Formula; Symmetry; Theory; Mean atomic volume [Å³/atom]
V₂MnSn₃Si₃; C2; DFT (PBEsol); 15.5